Within r²SCAN, Cu3CrS4 [P-43m] is found to have a reflectance (450 nm) of 36 %, a reflectance (550 nm) of 32 %, a reflectance (633 nm) of 28 % and a reflectance (650 nm) of 28 %.
Ca4Bi2N [I4/mmm] was studied in r2SCAN+rVV10, where its reflectance (450 nm) equals 27 %, its reflectance (550 nm) equals 18 %, its reflectance (633 nm) equals 11 % and its reflectance (650 nm) equals 9 %.
PdTi<sub>2</sub>Se<sub>6</sub> (palladium titanium selenide) [C2/m] was studied in r2SCAN+rVV10, where its reflectance (450 nm) equals 39 %, its reflectance (550 nm) equals 38 %, its reflectance (633 nm) equals 38 % and its reflectance (650 nm) equals 38 %.
Ca<sub>2</sub>Ir<sub>4</sub>Ge<sub>3</sub>As [P-4m2] was studied in r²SCAN, where its reflectance (450 nm) equals 46 %, its reflectance (550 nm) equals 56 %, its reflectance (633 nm) equals 59 % and its reflectance (650 nm) equals 59 %.
Within r²SCAN, intermetallic FePtAl<sub>2</sub> [P4/mmm] is found to have a reflectance (450 nm) of 44 %, a reflectance (550 nm) of 50 %, a reflectance (633 nm) of 45 % and a reflectance (650 nm) of 44 %.
intermetallic Mg<sub>6</sub>Pd<sub>10</sub>Cu [P-31m] was studied in r²SCAN, where its reflectance (450 nm) equals 52 %, its reflectance (550 nm) equals 57 %, its reflectance (633 nm) equals 61 % and its reflectance (650 nm) equals 61 %.
Within r²SCAN, FeNi2ZnN [P4/mmm] is found to have a reflectance (450 nm) of 37 %, a reflectance (550 nm) of 41 %, a reflectance (633 nm) of 45 % and a reflectance (650 nm) of 47 %.
intermetallic Mg<sub>3</sub>RuIr<sub>2</sub>Sn<sub>3</sub> [P-62m] was studied in r²SCAN, where its reflectance (450 nm) equals 39 %, its reflectance (550 nm) equals 50 %, its reflectance (633 nm) equals 51 % and its reflectance (650 nm) equals 53 %.
Within r²SCAN, EuPt<sub>2</sub>Si<sub>2</sub> (europium platinum silicide) [I4/mmm] is found to have a reflectance (450 nm) of 35 %, a reflectance (550 nm) of 51 %, a reflectance (633 nm) of 64 % and a reflectance (650 nm) of 64 %.
Within r²SCAN, Ba<sub>7</sub>Ge<sub>3</sub>N<sub>2</sub> [Cmmm] is found to have a reflectance (450 nm) of 42 %, a reflectance (550 nm) of 42 %, a reflectance (633 nm) of 42 % and a reflectance (650 nm) of 42 %.
MnFe2Co [I4/mmm] was studied in r²SCAN, where its reflectance (450 nm) equals 62 %, its reflectance (550 nm) equals 58 %, its reflectance (633 nm) equals 58 % and its reflectance (650 nm) equals 58 %.
Within r²SCAN, intermetallic LuBe<sub>13</sub> [Fm-3c] is found to have a reflectance (450 nm) of 45 %, a reflectance (550 nm) of 49 %, a reflectance (633 nm) of 48 % and a reflectance (650 nm) of 48 %.